First-principles data

Within PBEsol, Ba3SrN4I2 (P1) is found to have a density of states within about 0.2 eV of the Fermi energy of 0.459 states/eV per atom.

Within r2SCAN, Sc₃Zr (No. 25) is found to have a density of states within about 0.2 eV of the Fermi energy of 1.644 states/eV per atom, a Fermi velocity averaged over the Fermi surface of 1.862 10⁵ m/s, a Drude ħω_p (rms average over x, y and z) of 3.009 eV and a ⟨ρλ⟩ (orientational average) of 12.97 10⁻¹⁶ Ω m².